First-principles data

| Formula | Symmetry | Method | Bulk modulus [GPa] |
|---|---|---|---|
| Zr₃As₄ | I-43d | PBEsol | 127 |